First-principles data

Task: estimate the r²SCAN+rVV10 result for one HF molecule on suspended graphene containing a double vacancy whose 4 edge atoms are replaced by N (remark: r2SCAN+rVV10 missed its lab check on the few such cases measured).
Answer: transition-state energy E_TS for crossing the membrane, relative to the free gas 3.10 eV, physisorption energy E_phys (negative if exothermic) -0.700 eV and through-plane migration barrier (physisorbed state → TS) 3.80 eV

Task: estimate the rev-vdW-DF2 on r²SCAN+rVV10 geometries result for one H2 molecule on free-standing monolayer 1H-MoS2 with a vacancy of one Mo and three of its S neighbours (cut from the upper face) (remark: r2SCAN+rVV10 missed its lab check on the few such cases measured; the defect has reconstructed, with an atom moved to another site; one such state, which may not be the lowest).
Answer: energy with respect to the free gas in the chemisorbed configuration 0.235 eV